DFT results

DFT-PBEsol gives Sb substituting for Zn in Mg2ZnO3 [P-3m1] (1 in 6) a substitution energy of 3.3 eV.

MACE-MPA-0+D3(BJ) (machine-learned potential) predicts that an Al<sub>In</sub> center in indium antimonide (InSb) [#156] (1 of 18 replaced) has a substitution energy of -0.1 eV.

DFT (LDA) gives a Br<sub>Se</sub> center (next to 3 Ge) in ordered Sn<sub>0.5</sub>Ge<sub>0.5</sub>Se [#31] (1 of 16 replaced) (remark: doubtful) a substitution energy of -0.1 eV.

rev-vdW-DF2 predicts that a Br<sub>Te</sub> center (site 5 of 7) in GeBi<sub>2</sub>Sb<sub>2</sub>Te<sub>7</sub> [#156] (1 of 21 replaced) (remark: doubtful) has a substitution energy of -0.4 eV.

DFT-PBE gives Hg substituting for Ga (next to 3 As and 1 Sb) in CuPt-ordered Ga2AsSb [R3m] (1 in 14) (remark: doubtful: it includes the strain energy of another functional's geometry) a substitution energy of 0.9 eV.

PBEsol+D3 gives a Sb<sub>Se</sub> center (next to 3 In) in ordered In<sub>0.5</sub>Ga<sub>0.5</sub>Se [#160] (1 of 14 replaced) (remark: doubtful: it includes the strain energy of another functional's geometry) a substitution energy of 1.8 eV.

DFT (LDA) gives Si substituting for As (site 3 of 3) in Ga6PNAs3Sb [P1] (1 in 12) (remark: doubtful: it includes the strain energy of another functional's geometry) a substitution energy of 1.0 eV.

DFT-PBEsol predicts that Sb substituting for Si (site 8 of 9) in GeSi3 [P3m1] (1 in 27) has a substitution energy of 1.0 eV.

SevenNet-l3i5 (machine-learned potential) predicts that S substituting for Te (3-fold site) in AuAgTe4 [P2/c] (1 in 16) has a substitution energy of 0.2 eV.

rev-vdW-DF2 gives a Zn substitutional on B in GaBNSb [#160] (site fraction 1/7) (remark: doubtful) a substitution energy of 0.9 eV.

revPBE predicts that a Ga<sub>Sn</sub> center in ordered Sn<sub>0.25</sub>Si<sub>0.75</sub> [#115] (1 of 8 replaced) has a substitution energy of -0.1 eV.

DFT (LDA) predicts that F substituting for O (4-fold site) in SrNbO3 [C2/m] (1 in 18) has a substitution energy of 1.1 eV.